* hexagonal La2O3 (P-3m1), Y on La's site next to a vacancy of O, charge +1, spin 1/2, on the O site with 6 La at a mean 2.73 Å, about Cs symmetry, nucleus: La with 7 O at 2.35 to 2.75 Å, 3.82 Å from the atom with the most spin: r²SCAN on HSE06 geometries (remark: the isotropic part lacks core polarization) isotropic HFCC for lanthanum-139 10.9 MHz, ¹³⁹La dipolar hyperfine term A_dip (A∥ = A_iso + 2A_dip) 0.17 MHz